First-principles data

- K2PdRhF6 [I4/m]: r²SCAN (remark: the magnetic order is undecided) magnetic moment per atom 0.1 μ_B/atom
- Lu2Pt2Sn [P42/mnm], no spin: r²SCAN formation energy -1.2 eV/atom
- CdGaAlTe4 [Pc]: r²SCAN magnetic moment per atom 0.0 μ_B/atom
- MgSiF6 [P21/c]: r²SCAN density 3.04 g/cm3, energy relative to competing phases -59 meV per atom, atomisation energy per atom 5.07 eV/atom